DFT results

r2SCAN+U run on trigonal YCrP2O8 [P-3m1, No. 164] finished: average Bader charge of Y = 2.36 e, average Bader charge of Cr = 2.02 e, average Bader charge of P = 3.91 e, average Bader charge of O = -1.52 e
r2SCAN+rVV10 run on Ba3Ac2UAs6 [C2/m] finished: computed smallest direct band-gap energy E_g,dir = 0.65 eV, computed band-gap energy (incl. SOC) = 0.54 eV
r2SCAN run on orthorhombic InLi2 [Cmcm, No. 63] finished: DOS at the Fermi level = 0.25 per eV per atom
r2SCAN+U+rVV10 run on monoclinic MoCsBr6 [C2/c, No. 15] finished: conduction-band density-of-states effective mass = 1.4 m_e, effective DOS N_c (T = 300 K) = 4e+19 cm⁻³, energy separation to the next conduction band of the same spin = 0.00 eV, E_CBM(opposite spin) − E_CBM = 1.50 eV, hole effective mass = 2.7 m_e, m*_DOS,h = 2.0 m_e
r2SCAN run on triclinic Cd2V2O7 (cadmium pyrovanadate) [P-1, No. 2] finished: enthalpy of formation = -2.17 eV per atom
r2SCAN run on tetragonal AlGa5V4 [P4/m, No. 83] finished: slope of ln(magnetic moment) vs. ln(volume) = 3.40, bulk modulus B = 123 GPa
r2SCAN run on orthorhombic AuRh3La4 [Pmm2, No. 25] finished: Bader volume averaged over La sites = 22.4 Å^3, Bader volume averaged over Rh sites = 26.1 Å^3, Bader volume averaged over Au sites = 28.5 Å^3
r2SCAN+rVV10 run on monoclinic C2H5N3S2 [P2_1, No. 4] finished: occupation n_3p per S atom = 4.4, S 3p-band center vs. VBM (occupied states) = -1.78 eV
r2SCAN run on hexagonal Ti2SbN [P6_3/mmc, No. 194] finished: plasma frequency ω_p = 4.69 eV, root mean square (RMS) electron velocity on the Fermi surface = 5.20 ×10⁵ m/s, ρ_0 × λ = 12.4 ×10⁻¹⁶ Ω m², min. plasma freq. = 4.61 eV, Drude plasma energy (maximum over directions) = 4.73 eV, ρ_0λ along the best axis = 11.9 ×10⁻¹⁶ Ω m²
r2SCAN+rVV10 run on tetragonal In2AuLiSe4 [I-42m, No. 121] finished: enthalpy of formation = -0.67 eV per atom
r2SCAN run on Am(IO3)3 [P21/c] finished: effective density of states in the valence band at room temperature = 9.5e+20 cm⁻³, E(VB) − E(VB−1) in the spin channel of the valence-band maximum = 0.00 eV, absolute energy difference between the majority- and minority-spin VBMs = 1.89 eV
HSE06 run on rhombohedral SrZrO3 (strontium zirconate) [R-3c, No. 167] finished: computed smallest direct band-gap energy E_g,dir = 5.37 eV, computed band-gap energy (incl. SOC) = 5.24 eV